DFT results

OFR2 gives the (101) surface plane of AgCaF<sub>4</sub> (I4<sub>1</sub>/a, tetragonal) (9.9 Å thick film) a work function of 6.68 eV.